Calculations on a 2-atom Sn cluster on Cu(111) (lowest form found, unreacted with the surface) with r²SCAN+rVV10 (remark: this method missed its lab check) yield a binding energy per atom against isolated adatoms (positive if bound) of 0.18 eV, an energy to detach one atom as an isolated adatom of 0.35 eV and a binding energy per atom against free atoms (positive if bound) of 3.79 eV.